DFT results

crystal; symmetry; case; theory; remark; result; lab value
NdCu₄Hg; F4̄3m; -; DFT (r2SCAN); -; "density 10.41 g/cm³; energy above competing phases 9 meV/atom; states at Fermi level 0.44 per eV per atom"; -
KNiIO₆; P312; temperature: 300, grain: 50; Boltzmann equation in PBEsol; -; "mean lattice thermal conductivity at 300 K by the Boltzmann equation in PBEsol 7.48 W/(m K); lattice thermal conductivity in its worst direction at 300 K by the Boltzmann equation in PBEsol 1.26 W/(m K); ratio of the best direction's lattice thermal conductivity to the worst's at 300 K by the Boltzmann equation in PBEsol 8.39; mean width of the phonons, as a share of their frequency, at 300 K by the Boltzmann equation in PBEsol 1.10 %; share of the lattice thermal conductivity that is tunnelling between modes at 300 K by the Boltzmann equation in PBEsol 1.80 %; mean lattice thermal conductivity in grains of 50 nm at 300 K by the Boltzmann equation in PBEsol 4.71 W/(m K)"; -
Mo₂O₅; I4̄; -; r2SCAN+U; -; density 4.78 g/cm³; -
Mn₂FeCr₃O₈; R3̄m; -; r2SCAN+U; -; net moment 0.00 μB per atom; MnFe0.5Cr1.5O4 (alloy, Fd-3m): saturation moment per atom 0.11 μB
Gd2ZrO5; P21/c; temperature: 300; r2SCAN+U; -; "share of the heat-carrying phonons' scattering that is by four-phonon collisions at 300 K by the Boltzmann equation in r2SCAN+U 17.7 %; free path beyond which half of the heat is carried at 300 K by the Boltzmann equation in r2SCAN+U 19.6 nm"; -
Gd2S3-type Y₂O₃; Pnma; -; DD-r2SCANH with spin-orbit coupling; -; excess of the least direct gap over the band gap by DD-r2SCANH 0.00 eV; -
SrInAlTe₄; P4/nbm; -; Boltzmann equation in r2SCAN; -; "share of the lattice thermal conductivity that is tunnelling between modes at 300 K by the Boltzmann equation in r2SCAN 5.37 %; ratio of the best direction's lattice thermal conductivity to the worst's at 300 K by the Boltzmann equation in r2SCAN 2.01; lattice thermal conductivity in its worst direction at 300 K by the Boltzmann equation in r2SCAN 1.15 W/(m K); mean width of the phonons, as a share of their frequency, at 300 K by the Boltzmann equation in r2SCAN 1.66 %; mean lattice thermal conductivity in r2SCAN at 300 K 1.53 W/(m K)"; -
ilmenite KSbO₃; -; -; Boltzmann equation in r2SCAN+rVV10; -; "share of the lattice thermal conductivity that is tunnelling between modes at 300 K by the Boltzmann equation in r2SCAN 3.01 %; ratio of the best direction's lattice thermal conductivity to the worst's at 300 K by the Boltzmann equation in r2SCAN 2.76; lattice thermal conductivity in its worst direction at 300 K by the Boltzmann equation in r2SCAN 3.10 W/(m K); mean width of the phonons, as a share of their frequency, at 300 K by the Boltzmann equation in r2SCAN 1.55 %; mean lattice thermal conductivity in r2SCAN with dispersion forces at 300 K 6.73 W/(m K)"; -
GaVO3; P63/mmc; -; r2SCAN+U; -; "density 5.40 g/cm³; energy above competing phases 63 meV/atom"; -
HfSBr; R3m; -; r2SCAN+rVV10; -; calculated band gap 0.00 eV; -
Ca₂LaZn(114); I4/mmm; -; r2SCAN+rVV10; perhaps lowered by a distortion; surface energy 0.82 J/m²; -
NiCuAl(001); Cmcm; NSP calculation; DFT (r2SCAN); -; surface energy 2.05 J/m²; -